First-principles data

rev-vdW-DF2 predicts that the decomposition of surface-bound Al(CH3)2Cl to surface-bound Al(CH3)2 and chlorine adatom on Rh(100) (remark: it probably has a faster way to split) has a d(Al–Cl) at the transition state for the bond being cleaved of 2.60 Å, a magnitude of the imaginary frequency at the transition state in the rigid-slab approximation of 82 cm-1, a Bader charge on the adsorbate in the transition state (net) of 0.47 e and a ΔE_ZPE‡ for the forward reaction of -0.04 eV.
rev-vdW-DF2 predicts that the reaction AlCl3* → AlCl2* + Cl* on Al-terminated Al3Ta(110) precovered with 15.1 F per nm² (1.4 nm² cell) (remark: the surface itself rearranges; counts from the reactant's rearranged layer; the search may have missed a lower arrangement of the layer; may include a further rebuilding of the surface) has a d(Al–Cl) at the transition state for the bond being cleaved of 2.61 Å, a magnitude of the imaginary frequency at the transition state in the rigid-slab approximation of 74 cm-1, a Bader charge on the adsorbate in the transition state (net) of 0.10 e and a ΔE_ZPE‡ for the forward reaction of -0.01 eV.
rev-vdW-DF2 gives the reaction AlClF2* → AlF2* + Cl* on Al-terminated D023-ZrAl3(110) a d(Al–Cl) at the transition state for the bond being cleaved of 2.98 Å, a magnitude of the imaginary frequency at the transition state in the rigid-slab approximation of 86 cm-1, a Bader charge on the adsorbate in the transition state (net) of -1.40 e and a ΔE_ZPE‡ for the forward reaction of -0.02 eV.